DFT results

Compound & Case & Functional & Result \\
\hline
gaseous SOBr & name: bromooxosulfur & ωB97X-D3(BJ) & r(S-O) 1.464 angstrom; r(S-Br) 2.205 angstrom; θ_Br-S-O 109 ° \\
gaseous SOF & name: fluorooxosulfur & ωB97X-D3(BJ) & r(S-O) 1.450 angstrom; r(S-F) 1.605 angstrom; θ_F-S-O 108 ° \\